First-principles data

NbPSi (P4/nmm, #129), v_P (q = 0) center, 24 atoms per supercell, pure elements as reference by PBEsol → formation energy E_f 2.81 eV
MnZn (110) surface (Pm-3m, #221), film thickness 4.2 Å by LDA (remark: doubtful: it includes the strain energy of another functional's geometry) → surface energy per unit area 2.07 J m⁻²
HfN₃Zr₂ (Immm, #71) by PBE → electronic density of states near the Fermi level (within about 0.2 eV) 0.308 states/eV per atom
Ti2CN (P4/mmm) by PBEsol → a 3.004 angstrom, lattice parameter c 4.247 angstrom
AlAuC₂N₄ (C2/m, #12) by PBE (remark: without LO-TO splitting) → highest Γ-point phonon frequency 2191 cm^-1
ordered In₀.₆Al₀.₄P₀.₆As₀.₄ (Cm, #8) by r²SCAN → a 13.60 angstrom, lattice parameter b 4.103 angstrom, lattice parameter c 10.05 angstrom
Al₄In₂Se₃Te₃, isolated sheet by HSE06@PBE (remark: doubtful) → electron affinity 3.42 eV
ordered NbAs₀.₂₅P₀.₇₅ (C2, #5), Hf_Nb center (site 2 of 3), with 25% hafnium by PBE → electronic density of states near the Fermi level (within about 0.4 eV) 0.455 states/eV per atom
GeSiO4 (C2221) by r²SCAN → hole effective mass (harmonic mean over directions) 2.583 m_e
CaSiTe₃ (R3m, #160), isolated sheet, 1-layer-thick film by rev-vdW-DF2 → electronic density of states near the Fermi level (within about 0.2 eV) 0.666 states/eV per atom
fluorite-type Ga₂Pt (110) surface, film thickness 4.2 Å by PBE (remark: doubtful: it includes the strain energy of another functional's geometry) → surface energy per unit area 0.93 J m⁻²
K8SbP5 (Amm2) by PBE → E_f -0.38 eV per atom
ordered Hf₀.₅Zr₀.₅Si₀.₅Ge₀.₅O₄ (I-4, #82) by PBE → calculated maximum bandgap in the neighbourhood of the Fermi energy 4.075 eV, calculated energy separation between the highest filled and lowest empty states 4.075 eV
Sb₂SeTe₂, S_Se center in a sheet, 1 out of 7 by HSE06 (remark: doubtful) → ionization potential (IP) 5.42 eV
AuMn₂Ni (P4/mmm, #123) by PET-OMat-S (machine-learned potential) → atomic volume 14.3 Å³/atom
RhSn (001) surface (P2₁3, #198), film thickness 7.7 Å by PBE → work function 4.52 eV
zinc-blende SZn (F-43m, #216) by HSE06 → calculated energy gap 3.47 eV [expt.: band gap 3.6 eV (sphalerite)]
akimotoite (MgO₃Si), (10-11) face, film thickness 15.6 Å by LDA → surface energy per unit area 2.05 J m⁻²
zinc-blende InSb (110) surface (F-43m, #216), film thickness 18.8 Å by r²SCAN → calculated energy gap 0.51 eV [expt.: bulk InSb (sphalerite, F-43m): band gap 0.17 eV (300 K, direct)]
ordered In₀.₅Ga₀.₅Te (P-6m2, #187) by HSE06@PBE → calculated maximum bandgap in the neighbourhood of the Fermi energy 0.728 eV, calculated energy separation between the highest filled and lowest empty states 0.728 eV
CoPtNi2Si4 (P21/m) by PBEsol → a 7.761 angstrom, lattice parameter b 3.358 angstrom, lattice parameter c 7.787 angstrom, D_calc 7.956 g/cm^3, mean nearest-neighbour distance 2.293 angstrom, lattice parameter β (conventional cell) 95.75 °
Fe₅Ni₄Pt (110) surface (P4/mmm, #123), film thickness 5.4 Å by PBEsol → mean nearest-neighbour distance 2.443 angstrom, film thickness measured between the outermost atomic centers 3.882 angstrom, shortest interatomic distance 2.397 angstrom
AuSe (010) surface (C2/m, #12), film thickness 3.7 Å by LDA → work function 4.43 eV
NbSe₄Tl₃ (I-43m, #217) by PBE → a 8.041 angstrom, D_calc 6.528 g/cm^3, mean nearest-neighbour distance 2.743 angstrom, mean interatomic distance between niobium and its 4 nearest neighbouring atoms 2.419 angstrom